Calculated properties

Calculations on perovskite KZnF3 in Pm-3m with r2SCAN+rVV10 yield a ΔEf of -2.9 eV per atom.
With PBE, we obtain for Pt3Be2Pb in P6/mmm, hexagonal an average volume per atom of 16 Å3/atom.
With r2SCAN+rVV10, we obtain for Gd2GeI2 in P-3m1 an energy per unit area required to peel a layer from the bulk of 13.3 meV/Å².
With DD-r2SCANH, we obtain for AlB2N3 in P-62m a lowest direct band-to-band transition energy minus band gap in DD-r2SCANH of 0.00 eV.
With r²SCAN, we obtain for the (0 0 1) facet of ThOs2Si2 in I4/mmm, tetragonal a surface energy per unit area of 1.7 J m⁻².
Calculations on YBi3(AsO4)4 in P-4m2, tetragonal with r²SCAN yield a density of 6.31 g/cm^3, a formation energy ΔEcp relative to the most competing phases of 17 meV atom⁻¹ and a cohesive energy of 4.54 eV per atom.
With VASP (PBEsol with hybrid band edges), we obtain for GaAs:Be (N_Be = 10^17.6 cm⁻³, T_growth = 600 °C, anion share = 1) (remark: in holes, at the solubility limit) a log10 of the maximum achievable doping in cm⁻³ of 19.28.
With r²SCAN, we obtain for YFe2B2 in I4/mmm, tetragonal an average volume per atom of 12 Å3/atom.
Calculations on Ru2FeSi in Fm-3m with r²SCAN yield a lowest energy change on exchanging the positions of two dissimilar atoms of 0.77 eV.
Calculations on alpha-LiNH2 in I-4 with r2SCAN+rVV10 yield a magnetization M of 0.0 μ_B/atom.
With HSE (33% exact exchange) defect energies in mass action, we obtain for SnS:Na (N_Na = 10^17.6 cm⁻³, T_growth = 250 °C, anion share = 1) a log₁₀ of the valence-band hole concentration in cm⁻³ of 17.83 and a dopant supersaturation of -0.212 eV.
With PBEsol, we obtain for Ge(111) with mixed As/CN/P termination (1/3 ML each) under +0.5% strain (remark: counted from the hydrogen-terminated face) a surface stress increment of 2.21 N/m.
With r²SCAN, we obtain for NaGa4 in I4/mmm, tetragonal a ΔEf of -0.2 eV per atom.
With PBE+U, we obtain for Pd(100)|MgO|NiO|MgO at −0.6% strain a work function W of 3.49 eV, an E_ord of 108 meV, a thin-film stress of -26.0 N/m and an ideal work of separation of 0.688 J m⁻².
Calculations on Bi2Si3O6(BO3)2 in I213, cubic with r²SCAN yield a density of 4.46 g/cm^3 and a cohesive energy of 5.84 eV per atom.
With r2SCAN+rVV10, we obtain for Y4ON3 in Pm-3m, cubic a density of 6.01 g/cm^3, a cohesive energy of 6.70 eV per atom and a density of states at the Fermi energy of 0.153 per eV per atom.
With r2SCAN+rVV10, against HSE06's band edges, we obtain for Te on I's site in AcMgI5 in P2/m a depth of the impurity acceptor level above the top of the valence band of 0.71 eV and a depth of the deepest CTL from the closest band edge of 0.71 eV.
With HSE06+D3, we obtain for defect chalcopyrite zinc gallium sulfide a calculated smallest valence-to-conduction band separation at the same k-point of 3.68 eV, a density of 3.92 g/cm^3 and a formation energy ΔEcp relative to the most competing phases of -33 meV atom⁻¹. Experiment gives it a density of 3.8 g/cm³ (defect chalcopyrite, structure assignment uncertain).
Calculations on B1 potassium bromide with an estimate of Eu²⁺'s light (r2SCAN+U ΔSCF and a learned potential's force constants) yield an estimated ΔE_Stokes(Eu²⁺) of 0.19 eV and an estimated spectral width of the luminescence band of divalent europium at room temperature of 168 meV.
Calculations on the (1 0 -1) facet of IrB2 (iridium diboride) in C2/m, monoclinic with r2SCAN+rVV10 yield a work function Φ of 5.2 eV.
Calculations on LaCu5 in Cmcm with r²SCAN yield a ΔEf of -0.1 eV per atom. Measurements on LaCu5 (P6/mmm) find a formation enthalpy of -75.7 kJ/mol (298 K).
Calculations on Tl2O2(CO3) in Cmcm, orthorhombic with r2SCAN+rVV10 yield a density of 8.59 g/cm^3, a formation energy ΔEcp relative to the most competing phases of 29 meV atom⁻¹ and a cohesive energy of 4.35 eV per atom.
With r2SCAN+rVV10, we obtain for the (0001) facet of PbBiReO7 in R-3, rhombohedral a semilocal ionisation potential IP = E_vac − EV of 8.69 eV and an electron affinity (semilocal DFT) of 6.84 eV.
With HSE06, we obtain for Na2O (disodium oxide) in Fm-3m, cubic a calculated smallest valence-to-conduction band separation at the same k-point of 3.50 eV.
With PBE, we obtain for YCo2Si2 in I4/mmm, tetragonal a magnetization M of 0.0 μ_B/atom.
Calculations on a neutral Cd vacancy (V_Cd) in K4CdAs2 in R-3m, rhombohedral with r²SCAN yield a total magnetic moment change ΔM upon vacancy formation of 0.00 μB.
With HSE06, we obtain for Ra(OH)2 in C2 a calculated band gap of 5.5 eV.
With HSE06, we obtain for Na5AuO2Se in P4/mmm, tetragonal a calculated band gap of 2.8 eV.
Calculations on interstitial H in Ag2InAlTe4 in I-4 with the study of a defect (r2SCAN, against HSE06's band edges) yield a formation energy of the defect with the Fermi level at mid-gap, under growth conditions that favour it of 1.77 eV and a ΔE_form(H_i, q = +1) at the VBM of 1.04 eV.
With r²SCAN, we obtain for HfCu4In in R-3m a density of 10.43 g/cm^3, a formation energy ΔEcp relative to the most competing phases of 13 meV atom⁻¹, a cohesive energy of 4.19 eV per atom and a density of states at the Fermi energy of 0.42 per eV per atom.
With r²SCAN, we obtain for ZrNi4As2 in P42/mnm, tetragonal (remark: the magnetic order is undecided) a maximum on-site magnetic moment of 0.13 μB, a magnetization of 0.07 T, a magnitude of the spin polarisation P at the Fermi energy of 9 % and a lowest energy among non-FM spin configurations, referenced to FM of 1 meV per magnetic atom.
With PBEsol, we obtain for ⅔ H + ⅓ SH on Si(111) at +2.5% strain a ΔE of the grafting reaction of -0.143 eV per site.